formula; space group; case; functional; remark; result
polar tetragonal (P4mm) BaTiO3(001) slab between the (001) faces of two short-circuited iron electrodes; -; 16 cation planes thick, ending in TiO2 below and BaO above, bcc Fe strained to fit the film, abrupt single-domain model, polarized away from the top interface, reached by spontaneous reversal from the opposite polarity, at the interface that the polarization points away from; r2SCAN+rVV10; not checked against measurements; "interlayer spacing between the last cation layer of the film and the first electrode layer 2.51 Å; vertical buckling in the electrode's terminating layer at the interface 0.55 Å; electrode Bader charge (half nearest the interface) 1.30 e/nm²; mean magnetic moment in the electrode's first plane 3.00 μB; average Bader charge of the film's outermost O atoms -1.33 e; max. height of film O above the film's terminating cation layer 0.31 Å"
reaction ScCp3* → ScCp2* + (Cp)* on Al/Sc-terminated Al3Sc(111) precovered with 3.4 C2H5 per nm²; -; lateral cell area: 2.03 nm²; r2SCAN+rVV10//rev-vdW-DF2; "the same calculation in rev-vdW-DF2 missed its lab check on clean surfaces' barriers; the layer rearranges into a higher form than its reference, and a lower one may exist; only an estimate, as no saddle converged"; activation energy from the adsorbed reactant 0.03 eV
bare (111)-oriented platinum surface; -; "surface Pt atom (bonded to 9 Pt, and to Si of the adsorbate; 0.2 Å above the adsorbate-free surface's top heavy atom; one of 2 alike) beside the adsorbed product of the step SiMe3* → SiMe2* + Me* (earlier: SiMe3(NMe2) dissociates at its bond to NMe2), adsorbed at an areal density of 0.94/nm²"; PBEsol ΔSCF on r2SCAN+rVV10 geometries; "its lab check passed, but had no case like this; the program warned about the relaxation's electronic state; the product may have lower forms"; "Pt 4f7/2 core-level binding energy (CLBE, Fermi-level reference, aligned to one measured peak) 71.30 eV; E_B(Pt 4f7/2) − E_B(substrate Pt 4f7/2) 0.24 eV"
MgZnSe2; P-4m2; Li_i defect, ordered compound, μ_i set to the pure elements; rev-vdW-DF2 with HSE06 band edges; "a lower state may be missing; not checked against measurements"; "formation energy with the Fermi level at midgap -1.15 eV; favoured charge state with the Fermi energy at the middle of the band gap 1 e"
hydroxylated HfO2(-111) of the monoclinic phase, with 2.3 terminal and 2.3 bridging OH groups per nm²; -; reaction O-H* + BBr3 → O-BBr2* + HBr (first ligand exchange), lateral cell size 1.31 nm²; r2SCAN+rVV10; the saddle covers only a later part of the step; "saddle-point distance R(H···Br) of the bond formed in the reaction 2.06 Å; saddle-point distance R(B···O) of the bond formed in the reaction 1.32 Å; TS bond length of the scissile O-H bond 1.01 Å; TS bond length of the scissile B-Br bond 2.77 Å"
cleavage of the silicon–bromine bond by aqueous F⁻ on a halogen-etched silicon surface modeled as a Si(SiH3)3–Br cluster; -; extra explicit waters: 2, etchant: 1 M, mechanism: associative; ωB97M-V/SMD//B3LYP-D4; this method missed its lab check; "E_elec(RC) rel. to isolated reactants -27.0 kJ mol⁻¹; ΔE_el(separated reactants → intermediate adduct) -112.9 kJ mol⁻¹; electronic energy of the post-reactive complex measured from the reactants at infinite separation -117.3 kJ mol⁻¹"
hexagonal La2O3; -; N_O defect, spin-polarized, total moment 1 μB at charge state +2 and 0 μB at charge state +1; HSE06 + one-dimensional multiphonon theory; "one charge is never the lowest (negative U); other routes probably dominate; depends on where the coupling is taken; such values missed their lab check badly, and real capture can be far faster"; "direct nonradiative multiphonon electron capture cross section at T = 300 K, initial charge state +2 3.2e-23 cm²; direct nonradiative multiphonon electron capture cross section at T = 450 K, initial charge state +2 1.4e-21 cm²; direct multiphonon rate coefficient for electron capture at T = 300 K into the defect with initial charge q = +2 3.7e-16 cm³/s; apparent activation energy for thermally activated electron capture, from σ_n(T) near 300 K, capture at charge +2 0.22 eV"
Si3Ge (P-4m2) doped with thallium to 3.8×10²⁰ cm⁻³ (3.12% of the germanium sites); -; ordered alloy, periodically repeated neutral dopants, lattice constants fixed at the undoped r2SCAN values, no SOC; HSE06 on r2SCAN geometries; not checked against measurements; "energy shift of the top of the valence band on doping, with the cores of the host atoms lined up 0.196 eV; spectral weight P_Km(k) of the valence band edge state 75 %; Tl contribution to the valence band maximum 8.4 %; ΔE_CBM (doped minus undoped, host cores aligned) 0.016 eV; band-unfolding weight of the CBM state 99 %; Tl contribution to the conduction band minimum 1.3 %"
gaseous WCl5(NEt2)⁻; -; doublet, anion of: pentachloro(diethylamido)tungsten; ωB97X-D3(BJ); -; "shortest centre–ligand W–Cl bond distance 2.354 Å; maximum centre-to-ligand W–Cl distance 2.408 Å; R_W–N 1.934 Å; smallest Cl–W–Cl bond angle 88 deg; maximum Cl-W-Cl angle 177 deg; smallest Cl–W–N bond angle 91 deg"
amorphous indium gallium zinc oxide with an atomic ratio of In:Ga:Zn = 1:1:2; -; "O atom (bonded to 2 In and 2 Zn; 2.41 Å from the defect) at an O vacancy (charge +2; the missing O was bonded to 1 In and 2 Zn; nearest metals Zn at 2.0 Å, Zn at 2.4 Å, In at 2.7 Å, Ga at 3.1 Å and Ga at 3.5 Å)"; r²SCAN; "such values missed their lab check; a learned potential made the glass"; "¹⁷O QCC (C_Q) -2.12 MHz; quadrupole asymmetry parameter η 0.66"
HfO2:In (Pca2₁, 6.25% cation-site substitution, 1.56% of O sites vacant for charge balance); -; (111) layer, +2% biaxial strain, one quasi-random Hf30In2O63 structure, lowest polarization-inversion path found with no constraint on the path, 32 formula units; r2SCAN+rVV10; -; "saddle-point volume per cation site 33.70 Å^3; computed band gap E_g (at the transition state) 4.03 eV"
Mo2 cluster adsorbed on clean GaAs(110); -; most stable isomer identified, with any surface reaction; HSE06+D3(BJ)//r2SCAN+rVV10; "the same calculation in r2SCAN+rVV10 missed its lab check; may include a change of the surface itself; an atom lies within the surface; it reacts with the surface, and a lower structure may well be missing"; −E_form per atom of the adsorbed cluster, relative to isolated adatoms (positive = stable) 0.53 eV
CH3OH* + Cl* → CH3O* + HCl* over Mo(110) at an Cl precoverage of 5.3 per nm²; -; lateral cell area: 1.12 nm²; harmonic transition-state theory on optB88-vdW//rev-vdW-DF2; "the same calculation in rev-vdW-DF2 missed its lab check on clean surfaces' barriers; an adsorbed state may be short-lived; the layer rearranges into a higher form than its reference, and a lower one may exist"; base-10 logarithm of the per-site reverse rate constant in s⁻¹ at 300 °C and unit coverages 12.2
bare (0001)-oriented cobalt surface; -; ordered monolayer of the phosphonic acid C7H9O3P (R-PO(OH)2 → RPO3H* + ½ H2, R = benzyl), coverage 4.76 molecules nm⁻², 2 per surface cell; r2SCAN+rVV10 on rev-vdW-DF2 geometries; not checked against measurements; "reaction energy per molecule relative to the uncoated surface and gas-phase molecules (negative = favorable) -2.34 eV; work function of the bare surface 5.13 eV"
2×2 adatom structure of clean Si(111); -; "reaction AsCl3(g) → AsCl2* + Cl* (dissociative adsorption; AsCl2 goes to the Si rest atom and Cl to the Si adatom) at an adatom and the nearest rest atom (bare Si and bare Si), lateral cell area of 1.54 nm²"; r2SCAN+rVV10; "this method missed its lab check on barriers; no saddle was found; the barrier from the intact adsorbed state is unknown"; activation energy from the start of the reaction path 0.00 eV
InGaZnO4 with an amorphous structure; -; "Zn atom (bonded to 4 O; 2.53 Å from the defect) at interstitial H (charge +1; as a hydroxyl; nearest metals Ga at 2.3 Å, In at 2.5 Å, Zn at 2.5 Å, In at 2.8 Å and In at 3.4 Å)"; HSE06 on r2SCAN geometries; "such values missed their lab check; a learned potential made the glass; includes a lasting rearrangement of the glass"; ⁶⁷Zn quadrupole coupling constant (C_Q) -13.8 MHz
oxygen vacancy near the a-SiO2/β-Ga2O3(010) interface; -; site with 3 Ga nearest neighbours, 0.9 Å into β-Ga2O3 from interface 1; TASK; "one site in one model; a metastable level in HSE06; the same calculation in HSE06 missed its lab check"; "ε(+2/+1) above the β-Ga2O3 valence band maximum 2.23 eV; ε(+1/0) above the β-Ga2O3 valence band maximum 1.91 eV"
amorphous In-Ga-O with In:Ga = 1:2; -; Ga atom (bonded to 4 O at 1.83 to 1.88 Å) (the lower in coupling of 2 such), defect-free quenched configuration #5; HSE06 on r2SCAN geometries; "such values missed their lab check; a learned potential made the glass"; NQCC C_Q for Ga-71 -16.7 MHz
shorted capacitor of wurtzite Al0.67Sc0.33N (0001) on Pt(111) and under Nb-ended NbN(111); -; 8 cation planes thick, ordered alloy with zigzag chains of the rarer cation, fcc Pt and rock-salt NbN strained to fit the film, abrupt single-domain model, polarized away from the top interface; r2SCAN+rVV10; "the same calculation in HSE06 missed its lab check; the top electrode is strained by up to 5.0%"; "conduction-band offset from the electrode Fermi level (P away from the interface) 1.23 eV; n-type Schottky barrier with polarisation pointing towards the interface 2.25 eV; Φ_p (P pointing away from the interface) 2.14 eV; hole Schottky barrier height with polarization pointing toward the interface 1.11 eV"
diffusion of the Co self-interstitial along the coincidence interface of B20 CoSi(001) with Ta-terminated WC-type TaN(0001); -; surface cell ratio 8:21, misorientation 0°, ε1 = -0.5% and ε2 = -1.5% in TaN; r²SCAN; "this method missed its lab check; an idealized interface; the defect's lowest form includes an antisite, and might come apart; the host has moments that may be an artifact; not relaxed in its magnetic state; r2SCAN probably overstates its magnetism; may not be fully relaxed; the interface was relaxed in a higher electronic state"; "activation energy for migration along [100] 2.07 eV; activation energy for migration along [010] 2.07 eV; migration barrier along the easiest direction, referenced to bulk 0.67 eV; migration barrier in the easiest direction minus the bulk's, plus the segregation energy -2.44 eV"
OH-terminated anatase TiO2(001) (4.7 terminal OH nm⁻²); -; N atom (bonded to 2 C and Si, and to Ti of the surface) of intact adsorbed SiMe2(NMe2)2, adsorbed at an areal density of 0.78/nm²; PBEsol ΔSCF on r2SCAN+rVV10 geometries; "not checked against measurements; the real surface's full reconstruction is left out; at best metastable, as a reacted form is lower"; nitrogen 1s core-level shift (CLS) vs. the N atom with 2 C and one Si as nearest neighbours in the free SiMe2(NMe2)2 molecule 0.30 eV
Mg-doped GaP (F-43m, 6.25% of Ga sites substituted, 1.5×10²¹ cm⁻³); -; periodically repeated neutral dopants, lattice constants fixed at the undoped r2SCAN values, no SOC; TASK on r2SCAN geometries; not checked against measurements; distance of E_F below the VB edge (undoped host, equal number of holes, jellium countercharge) 0.353 eV
amorphous In-Ga oxide (In:Ga = 1:5); -; "O atom (neighbours Ga at 1.84 Å (which has 4 O), Ga at 1.84 Å (4 O), Ga at 1.96 Å (5 O); 2.37 Å from the defect) at an O vacancy (charge +2; the missing O was bonded to 3 Ga; nearest metals Ga at 2.1 Å, Ga at 2.3 Å, Ga at 2.7 Å, Ga at 2.7 Å and Ga at 3.8 Å)"; r²SCAN; "such values missed their lab check; a learned potential made the glass"; "¹⁷O QCC (C_Q) 4.71 MHz; quadrupole asymmetry parameter η 0.45"
bare bixbyite-type Y2O3(111); -; ligand transfer O* + BF3 → O-BF2* + F*, which hands F to a top Y atom (originally bonded to 5 O), A = 1.94 nm² per surface cell; HSE06-D3(BJ)//r2SCAN+rVV10; not checked against measurements; ΔE_ads before reaction (negative if bound) -2.93 eV